Computed values

* clean surface of InGaZnO4 in the amorphous phase, Al atom (in CH3Al; bonded to C, and to 2 O of the surface) of the adsorbed product of the step AlMe2* → AlMe* + Me* (earlier: AlMe3 monomer dissociates at its bond to Me), surface coverage 0.86 nm⁻²: HSE06 ΔSCF on r2SCAN+rVV10 geometries (remark: its lab check passed, but had no case like this; one small patch, and a learned potential made the glass; its calibration, in a metal, may not carry over; the product may have lower forms) EB(Al 2p3/2) (adsorbate-free surface E_vac = 0, calibrated to one experimental line) 79.54 eV
* electron-induced heterolytic cleavage AsBr2 → AsBr⁺ + Br⁻ in the gas phase: PBE0-D3(BJ)//ωB97X-D3(BJ) (remark: not checked against measurements) 0 K thermochemical threshold energy 8.19 eV
* ZnO in P63mc, cleavage on the (10-10) plane, wurtzite structure, cut between atomic planes 1.87 Å apart, with Zn and O outermost on both sides: DFT-r2SCAN cleavage stress σ at an opening of 0.15 Å (unrelaxed) 16.3 GPa, cleavage stress σ at an opening of 0.3 Å (unrelaxed) 22.3 GPa, cleavage stress σ at an opening of 0.45 Å (unrelaxed) 23.3 GPa, cleavage stress σ at an opening of 0.6 Å (unrelaxed) 21.9 GPa, cleavage stress σ at an opening of 0.8 Å (unrelaxed) 18.6 GPa, cleavage stress σ at an opening of 1.05 Å (unrelaxed) 13.7 GPa
* α-quartz SiO2 in P3221, As on Si's site next to N on O's site, charge +1, spin 1/2, about C1 symmetry, nucleus: As with 3 O at 1.68 Å and 1 N at 1.76 Å, part of the defect, 1.76 Å from the atom with the most spin: DD-PBE0 on HSE06 geometries ⁷⁵As nuclear quadrupole coupling constant -51.8 MHz, site spin magnetisation (Voronoi-cell integration) 0.003 electrons
* the gas-phase dissociative electron attachment e⁻ + MoCp2Cl → MoCp2 + Cl⁻: r2SCAN-D4//ωB97X-D3(BJ) (remark: not checked against measurements) 0 K thermochemical threshold energy -0.01 eV
* parallel bilayer of MoSi2N4 with its upper layer shifted 5/12 of the cell's long diagonal from AbBcBbA AbBcBbA stacking, sites lettered from the bottom, anions in capitals, AbBcBbA BcCaCcB is at 1/3: r2SCAN+rVV10 (remark: not checked against measurements) energy relative to AbBcBbA BcCaCcB stacking 6.96 meV per unit cell, spacing of the atomic planes bounding the van der Waals gap 3.033 Å, electrostatic potential of the top vacuum region relative to the bottom one 87.4 mV
* HfSi in Pnma, (011) surface plane, outer planes as cut: Hf2/Hf2/Si2/Si2 at depths of 0.0/0.8/1.6/2.2 Å, axes: 6.9 × 3.8 × 5.2 Å: RPBE//rev-vdW-DF2 (remark: not checked against measurements) work function 3.78 eV
* W_6 on O-terminated TiN(111), O filling every site of the next N layer, most stable configuration found, no reaction with the surface: DFT-PBEsol (remark: the same calculation in r2SCAN+rVV10 missed its lab check; rests on an intact structure that is metastable against reacting with the surface; an idealized termination) binding energy relative to separate adsorbed clusters of 4 and 2 atoms (positive if bound) 4.41 eV, binding energy relative to separate adsorbed clusters of 3 and 3 atoms (positive if bound) 4.14 eV
* gas-phase dissociative electron attachment e⁻ + Rh(thd)(CO)2 → Rh(CO)2⁻ + thd, thd: 2,2,6,6-tetramethyl-3,5-heptanedionato: PBE0-D3(BJ)//ωB97X-D3(BJ) (remark: not checked against measurements) 0 K thermochemical threshold energy 2.15 eV
* Si(100)-(2×1), with one NH2 and one H on each dimer, and every NH2 on the same side of the row, recoil ejection of SiH from the surface, individual trajectory after a 9.659 eV surface-normal kick toward the vacuum on SiH as a whole, linked to the slab by 3 Si–Si bonds, its Si located 2.28 Å below the uppermost atom, 1.18 nm² cell at 0 K: r2SCAN molecular dynamics outward normal displacement Δz of SiH at 80.19 fs 3.51 Å, outward normal displacement Δz of SiH at 102.65 fs 4.00 Å, outward normal displacement Δz of SiH at 131.22 fs 4.51 Å
* amorphous In-Zn oxide (In:Zn = 1:1), O atom (bonded to 3 In and 1 Zn; 3.07 Å from the defect) at interstitial H (charge -1; as H on metal; nearest metals In at 1.7 Å, In at 1.9 Å, In at 2.7 Å, In at 2.8 Å and In at 3.4 Å): HSE06 on r2SCAN geometries (remark: such values missed their lab check; a learned potential made the glass; usually not the lowest form at this charge; the sign means little, as η is near 1) C_Q (e²qQ/h) of ¹⁷O -3.20 MHz
* aqueous cleavage of the Si-C bond of Si(OH)3-CH=CH2 (a cluster model of a low-k film, as made or after a plasma) by F⁻, 3 added explicit waters, c(etchant) = 1 mol/L, along the associative path: PBE0-D3(BJ)/SMD//B3LYP-D4 (remark: this method missed its lab check) Gibbs free energy of the reactant complex relative to the separated reactants at 25 °C 13.9 kJ mol⁻¹, Gibbs free energy of the first transition state (Si-F bond formation) relative to the separated reactants at 25 °C 58.7 kJ mol⁻¹, free energy of the adduct intermediate relative to the isolated reactants at 25 °C 44.7 kJ mol⁻¹, Gibbs free energy change from the separate reactants to transition state 2 (Si–C bond rupture with 2 H transfers) at 25 °C 139.8 kJ mol⁻¹, Gibbs free energy of the product complex relative to the separated reactants at 25 °C -60.1 kJ mol⁻¹
* added Mn atom in a-SiO2, net charge +1, Fermi energy at midgap, cell average over ground-state sites: DFT-r2SCAN (remark: not checked against measurements; a learned potential made the glass) dissolution energy relative to bulk Mn 1.94 eV, dissolution energy with respect to a free Mn atom -1.28 eV
* 3C-SiC, point defect Rh_C, charge +1, defect conc. 1E20 cm-3, w/o free-carrier scattering: HSE06 (partly with r2SCAN force constants) + T-matrix and Boltzmann transport (remark: the same calculation in r2SCAN missed its lab check on dopants that give free carriers; the defect's scattering is probably a little low; from a small supercell, whose images affect the defect strongly) mean phonon scattering rate at 2 THz due solely to defect-induced IFC changes 0.16 ns⁻¹, mean phonon scattering rate at 3 THz due solely to defect-induced IFC changes 1.1 ns⁻¹, mean phonon scattering rate at 4 THz due solely to defect-induced IFC changes 13 ns⁻¹, mean phonon scattering rate at 6 THz due solely to defect-induced IFC changes 42 ns⁻¹, mean phonon scattering rate at 8 THz due solely to defect-induced IFC changes 100 ns⁻¹, mean phonon scattering rate at 12 THz due solely to defect-induced IFC changes 98 ns⁻¹
* polar orthorhombic HfO2 in Pca2_1, H_i-V_Hf complex, charge -3, C1 symmetry, local vibrational mode: the highest of 2, mainly a stretch of O-H: DFT-r2SCAN Δω_harm (H→D at the defect) -1007.4 1/cm, harmonic isotopic frequency ratio ω_H/ωD (D substituted for the H atom of the defect) 1.374, harmonic wavenumber shift Δν for ¹⁸O-for-¹⁶O substitution at one oxygen atom 0.97 Å from the defect's hydrogen -12.0 1/cm
* gas-phase reaction Hf(NMe2)3(OH) → Hf(NMe2)2(OH) + NMe2: PBE0-D3(BJ) Hf-N bond distance to the departing ligand in the reactant complex 2.032 Å, total WMBO to the leaving ligand 0.96, relaxed force constant of the dissociating bond 303 N/m, Σq_Bader over the atoms of the leaving ligand, reactant state -0.60 e, electronic dissociation energy to frozen fragments 402 kJ mol⁻¹
* orthorhombic Pca2₁ ZrO2 with Ce on 6.25% of cation sites, the dopants ordered in consecutive neighbouring cation planes perpendicular to the polar phase's b axis, at zero stress, Zr30Ce2O64 supercell without domain walls, tensor axes: 1 long axis, 3 along P (P = 0 in fluorite): DFT-PBEsol (remark: not checked against measurements) piezoelectric tensor element e33 -1.76 C m⁻², piezoelectric tensor element e31 -1.52 C m⁻², piezoelectric tensor element e32 -1.82 C m⁻², piezoelectric tensor element e15 -0.22 C m⁻², piezoelectric tensor element e24 0.77 C m⁻²
* electron-attachment-induced fragmentation of vapor-phase WOF2 into WF2⁻ and neutral O: r2SCAN-D4//ωB97X-D3(BJ) (remark: not checked against measurements; a ground state's spin is unsure) 0 K thermochemical threshold energy 6.84 eV
* (0001)-oriented α-Al2O3 with its surface hydroxylated to 15.3 bridging OH per nm², Hf atom (in C13H17HfO; bonded to O and 6 C, and to 3 O of the surface) of the adsorbed product of the step O-H* + Hf(MeCp)2Me(OMe) → O-Hf(MeCp)2(OMe)* + CH4, surface coverage 0.73 nm⁻²: PBEsol ΔSCF on r2SCAN+rVV10 geometries (remark: not checked against measurements; the product may have lower forms; less sure for a transition metal in a compound) core-level Hf 4f7/2 binding-energy shift (relative to Hf bonded to O and 11 C in gaseous Hf(MeCp)2Me(OMe)) -0.86 eV
* clean ruthenium (0001) surface, bis(acetylacetonato)dicarbonylruthenium adsorbed, supercell area of 1.57 nm²: r2SCAN+rVV10 (remark: the adsorbed molecule has a nearly broken bond) minimum interatomic distance between C of the adsorbed molecule and Ru of the substrate surface 2.04 Å, shortest Ru(molecule)–Ru(surface) distance 2.56 Å, minimum interatomic distance between O of the adsorbed molecule and Ru of the substrate surface 2.09 Å, maximum relative elongation of the molecule's Ru–O bonds on adsorption 116 %, Bader net charge of the adsorbate -1.45 e
* gas-phase ion-pair formation e⁻ + dmap → (CH3)2NCH2CHO⁺ + CH3⁻ + e⁻, parent molecule: 1-dimethylamino-2-propoxyl radical: B2GP-PLYP-D3(BJ)//ωB97X-D3(BJ) (remark: not checked against measurements) 0 K thermochemical threshold energy 8.16 eV
* polar Pca2₁ phase of Hf0.5Zr0.5O2 with 12.5 cat.% In and compensating vacancies on 3.12% of O sites, zero stress, one Hf14Zr14In4O62 special quasirandom structure (SQS): DFT-HSE06 (remark: not checked against measurements) unit-cell edge length a 5.253 Å, lattice constant b 5.062 Å, cell parameter c 5.107 Å
* wurtzite GaN, point defect Hg_Ga, spin-polarized, total moment 1 μB at charge state 0 and 0 μB at charge state -1: HISS (remark: this method missed its lab check) (0/-) CTL above the VBM 1.00 eV, (0/-) CTL below the CBM 3.05 eV [experiment: GaN (wurtzite, P63mc): defect level above the valence band 0.41 eV (for Hg, acceptor, Ga site, first of two levels), defect level above the valence band 0.8 eV (for Hg, acceptor, Ga site)]
* Al on Si's site in a stack of amorphous SiO2 between W(110) electrodes with 1.8 more O per nm², 3.0 Å from the electrode's outer plane at interface 1, in the amorphous SiO2, at a site bonded to 4 O, 8.8×10¹³ per cm²: DFT-HSE06 (remark: one site in one model; includes another atom's leaving its site; includes a wider rearrangement of the stack; another form of the defect shifts it differently; only its sign was checked against measurements) electron Schottky barrier shift (positive if the effective work function rises) 0.40 eV